Simulation summary

With PET-OMat-S (machine-learned potential), we obtain for FeNi2Te4 (C2/m) a lowest zone-center optical phonon frequency (negative if imaginary) of 55.96 1/cm.

With r²SCAN, we obtain for Y3Pt3Sn (Cmcm) (remark: doubtful: it relaxed to a cell whose proportions differ from the given one's by over 8%) a lowest zone-center optical phonon frequency (negative if imaginary) of 35.82 1/cm.

With r²SCAN, we obtain for Ag2AuSb4 (C2/m) a lowest zone-center optical phonon frequency (negative if imaginary) of 27.52 1/cm.

Calculations on Nb7Ru (I4/mmm) with GGA-PBEsol yield a lowest zone-center optical phonon frequency (negative if imaginary) of 127.5 1/cm.

Calculations on Zr6SiAs2 (P-62m) with PET-OMAD-S (machine-learned potential) yield a lowest zone-center optical phonon frequency (negative if imaginary) of 93.54 1/cm.

Calculations on Tl5Br4I (C2/m) with PET-OMAD-S (machine-learned potential) yield a lowest zone-center optical phonon frequency (negative if imaginary) of 25.77 1/cm.

With SevenNet-l3i5 (machine-learned potential), we obtain for Sr3In4O9 (R32) a lowest zone-center optical phonon frequency (negative if imaginary) of -53.89 1/cm.

Calculations on Zn4Te2SSe (Cm) with PET-MAD-S 1.6 (machine-learned potential) yield a lowest zone-center optical phonon frequency (negative if imaginary) of 48.44 1/cm.

With GGA-PBEsol, we obtain for Sr2ZrTaO6 (I4/m) a lowest zone-center optical phonon frequency (negative if imaginary) of -49.04 1/cm.

Calculations on Ge3Si (P2_1/m) (+2% biaxial strain in the (001) plane) with GFN1-xTB (tight binding) yield a lowest zone-center optical phonon frequency (negative if imaginary) of 51.02 1/cm.

Calculations on C6H2B2Cl2O4 (P-1) (at 4 GPa) with HSE06+D3(BJ) yield a lowest zone-center optical phonon frequency (negative if imaginary) of 92.64 1/cm.

Calculations on MoPtAgAl (F-43m) with GGA-PBEsol yield a lowest zone-center optical phonon frequency (negative if imaginary) of 118.8 1/cm.

Calculations on Ag3Zn8 (C2/m) with r²SCAN yield a lowest zone-center optical phonon frequency (negative if imaginary) of 58.96 1/cm.

With PET-OMat-S (machine-learned potential), we obtain for Cd2SnSTeSe (Cmcm) a lowest zone-center optical phonon frequency (negative if imaginary) of -87.00 1/cm.

Calculations on La2Co4MgZn (Amm2) with PET-OMat-S (machine-learned potential) yield a lowest zone-center optical phonon frequency (negative if imaginary) of 40.15 1/cm.

With MACE-MPA-0 (machine-learned potential), we obtain for FePdS2 (P-6m2) a lowest zone-center optical phonon frequency (negative if imaginary) of 79.88 1/cm.

Calculations on HfPdCuIn (F-43m) with PET-OMat-S (machine-learned potential) yield a lowest zone-center optical phonon frequency (negative if imaginary) of 105.9 1/cm.

Calculations on TiLiAu (I4mm) with SevenNet-0 (machine-learned potential) (remark: not the ground state) yield a lowest zone-center optical phonon frequency (negative if imaginary) of 153.1 1/cm.

With PET-OMat-S+D3(BJ) (machine-learned potential), we obtain for Ga2TeSe (P-6m2) a lowest zone-center optical phonon frequency (negative if imaginary) of 18.66 1/cm.

With r²SCAN, we obtain for KInAs (C2/m) a lowest zone-center optical phonon frequency (negative if imaginary) of 75.05 1/cm.

With GGA-PBEsol, we obtain for Cr5Fe3 (Cmmm) a lowest zone-center optical phonon frequency (negative if imaginary) of 141.3 1/cm.

With PET-OMat-S (machine-learned potential), we obtain for Co4CP (Fddd) a lowest zone-center optical phonon frequency (negative if imaginary) of -225.5 1/cm.

With PET-OMat-S (machine-learned potential), we obtain for La5P4Sb (Immm) a lowest zone-center optical phonon frequency (negative if imaginary) of 57.47 1/cm.

Calculations on LaCeCu2Si2 (P-3m1) with SevenNet-0 (machine-learned potential) yield a lowest zone-center optical phonon frequency (negative if imaginary) of 69.38 1/cm.